First-principles data

| formula | space group | theory | result |
|---|---|---|---|
| NaNbB₄ | P6/mmm | PBE | ρ_calc 4.23 g cm⁻³; formation energy ΔE_cp relative to the most competing phases 15 meV/atom; cohesive energy of the solid 5.88 eV/atom; D(E_F) 0.06 per eV per atom |
| GeNCl | Pmmn | r²SCAN+D4 | ρ_calc 4.23 g cm⁻³; formation energy ΔE_cp relative to the most competing phases 264 meV/atom |